Q: What does rMS-RPBEl give for Tl4PbTe3 in I4/mcm?
A: The calculated HOMO-LUMO energy gap ΔEHL is 0.098 eV.

Task: estimate the HSE06 result for an O-for-N substitution (site 2 of 5) in YSc7N8 in P4/mmm (6.25% O).
Answer: calculated HOMO-LUMO energy gap ΔEHL 0.000 eV

Task: estimate the HSE12 result for N substituting for O in FrBe2BO3F2 in R32 (1 in 12).
Answer: calculated HOMO-LUMO energy gap ΔEHL 4.383 eV, total magnetic moment per cell 1 Bohr magnetons and maximum site-projected spin moment 0.497 Bohr magnetons

Task: estimate the PBEsol result for Sb substituting for Te (next to 4 Cd) in Cd3HgSeTe3 in P3m1 (1 in 12).
Answer: calculated HOMO-LUMO energy gap ΔEHL 0.000 eV

Q: What does HSE06 give for a neutral Sn-on-Se antisite defect (site 4 of 4) in Sn3PtS4Se4 in P3m1 (48-atom cell)?
A: The calculated HOMO-LUMO energy gap ΔEHL is 0.000 eV.

Q: What does HSE06 give for a neutral Ga-on-P antisite (next to 1 B) in GaAl2BP4 in P3m1 (32-atom cell)?
A: The calculated HOMO-LUMO energy gap ΔEHL is 0.000 eV.

Q: What does LDA give for a neutral Te vacancy (site 1 of 3) in W3MoS5Te3 in P3m1 (36-atom cell)?
A: The calculated HOMO-LUMO energy gap ΔEHL is 0.000 eV.

Q: What does HSE06 give for Hg substituting for Au in CsAuNH3 in C2/c (1 in 8)?
A: The calculated HOMO-LUMO energy gap ΔEHL is 0.000 eV.

Q: What does HSE06 give for a Pb-for-Ga substitution (next to 2 As and 2 Se) in AgGa3As2Se2 in P-4m2 (1 in 12)?
A: The calculated HOMO-LUMO energy gap ΔEHL is 0.000 eV.

Task: estimate the HSE06 result for Pb substituting for Co in AuCoO2 in P63/mmc (25% Pb).
Answer: calculated HOMO-LUMO energy gap ΔEHL 0.000 eV

Task: estimate the optB86b-vdW result for a neutral Ge vacancy (next to 1 Ge and 3 Si) in Ge4Si3C3 in Cm (30-atom cell).
Answer: calculated HOMO-LUMO energy gap ΔEHL 0.000 eV

Q: What does HSE06 give for a Ca-for-La substitution in KLaTi2O6 in Imm2 (1 in 4)?
A: The calculated HOMO-LUMO energy gap ΔEHL is 0.000 eV.